Simulation summary

compound & symmetry & theory & √⟨u²⟩ per Cartesian component for Ag at 0 K [angstrom] & √⟨u²⟩ per Cartesian component for Sc at 0 K [angstrom] & √⟨u²⟩ per Cartesian component for In at 0 K [angstrom] & √⟨u²⟩ per Cartesian component for O at 0 K [angstrom] \\
\hline
Ag$_{2}$ScInO$_{4}$ & P-3m1 & r2SCAN & 0.045 & 0.042 & 0.033 & 0.053 \\